Computed values

## amorphous SiO2 with 4.1 OH per nm², etch step (*O)3SiF + HBr(g) → (*O)2SiBrF + *OH (HBr breaking the Si-O back bond), at the Si that starts bonded to F at 1.58, O at 1.60, O at 1.61 and O at 1.63 Å, whose 1.63 Å bond breaks, 1.45 nm² cell
r²SCAN+rVV10 results
remark: not checked against measurements; one patch of a glass that a learned potential made; one site of one small amorphous model; the reference surface relaxed to a lower form; the surface is metastable, as it has a lower form
adsorption energy ΔE$_{ads}$ of the unreacted species (more negative = more strongly bound): -0.29 eV
energy of reaction (infinitely separated reactants to product): -0.62 eV
reaction energy from separated reactants to product at the most favorable site found: -0.67 eV

## Si(100)(2×1) with two H atoms per dimer (one on each Si), etch step (*Si)2(*SiH)SiH + H(g) → (*Si)2SiH2 + *SiH (H• breaking the Si-Si dimer bond; doped with P; P in place of a subsurface Si, two bonds from the site), supercell cross-section 1.18 nm²
r²SCAN+rVV10 results
remark: not checked against measurements; a state is metallic, and so sensitive to the k-mesh; the radical is already chemically bound
adsorption energy ΔE$_{ads}$ of the unreacted species (more negative = more strongly bound): -1.31 eV